Computed values

Within transition-state theory on optB88-vdW//r2SCAN+rVV10, the reaction N-H* + Mo(NtBu)2(NMe2)2 → N-Mo(NtBu)2(NMe2)* + HNMe2 (Mo(NtBu)2(NMe2)2 = bis(tert-butylimido)bis(dimethylamido)molybdenum) at a full inhibitor layer of acetylacetone (enol) (bound by Hacac + NH2* → C5H7O2* + NH3; 3.4 per nm²) on amorphous Si3N4 with 4.3 NH2 and 4.3 NH per nm² (1.16 nm² cell, gas at 10 Pa) (remark: not checked against measurements; crowded by its periodic images; from a constrained structure, not a true saddle; its edge-sharing tetrahedra may be unusually reactive; one patch of a glass that a learned potential made; the final products' energy is unknown; the slab has a lower form; with estimated vibrations) is found to have a log10 of net reaction events per site per second at 150 °C, disregarding competing reactions of -81.4, a log10 of net reaction events per site per second at 250 °C, disregarding competing reactions of -66.8 and a log10 of net reaction events per site per second at 350 °C, disregarding competing reactions of -56.9.